Calculated properties

Compound; Case; Functional; Remark; E_b of the pristine domain wall (same wall area) [eV]
Sr in place of Hf paired with a vacancy of O at the 180° domain wall on (010) in polar orthorhombic (Pca21) HfO2; with the tetragonal pattern kept and the polar layers in register, charge 0, defect at (0, 0, 0) and (0.25, -0.25, 0.25) of the non-polar parent's cell, 3-fold O site, one defect per 53 Å² of wall, wall moving with oxygen staying in its cation tetrahedron; r2SCAN+rVV10; not checked against measurements; 0.264
Al_Hf point defect in Pca21-HfO2, located at the 90° domain wall (head-to-tail configuration, wall plane (011)); twin variants related by abc → acb, charge state -1, defect coordinates (0, 0, 0) referred to the paraelectric parent cell, one defect in 74 Å² of wall, wall moves by O displacements within the original cation tetrahedra; HSE06 on r2SCAN+rVV10 geometries; not checked against measurements; 0.060
substitutional strontium at the Hf site in the 180° polarization domain wall lying on (100) in Pca2_1 Hf0.5Zr0.5O2; with the tetragonal pattern reversed and the polar layers in register, cations ordered in planes that alternate along c, charge -2, defect at (0, 0, 0) of the non-polar parent's cell, one defect per 51 Å² of wall, wall moving with oxygen crossing the cation plane; PBEsol on r2SCAN+rVV10 geometries; not checked against measurements; 0.116
missing O atom at the (110) 180° domain wall of ferroelectric orthorhombic HfO2 (space group Pca2₁); with the tetragonal pattern reversed and the polar layers in register, charge +2, defect at (0.25, 0.75, 0.25) of the non-polar parent's cell, 3-fold O site, one defect per 73 Å² of wall, wall moving with oxygen crossing the cation plane; PBEsol on r2SCAN+rVV10 geometries; "not checked against measurements; depends on the cell's width"; 0.276